Simulation summary

r²SCAN predicts that ordered Ba$_{0.25}$Ca$_{0.75}$Pd$_{2}$ [P3m1, No. 156] has an ω$_{p}$ of 2.42 eV, a root-mean-square Fermi velocity of 4.08 ×10⁵ m/s, a ρ$_{0λ}$ product of 36.3 ×10⁻¹⁶ Ω m², a lowest plasma frequency ω$_{p}$ of 1.85 eV, a largest intraband plasma frequency of 2.66 eV and a ρλ along the most favorable axis of 30.9 ×10⁻¹⁶ Ω m².